DFT results

Crystal; Symmetry; Functional; Magnetic moment [μB/atom]
titanium trihydride; Fm-3m, cubic; PBE; 0.0
CoGeZn; P4/nmm, tetragonal; r²SCAN; 0.0
PbPdO2; Imma; r2SCAN+rVV10; 0.0
Be4BO4N; R3m; PBE; 0.0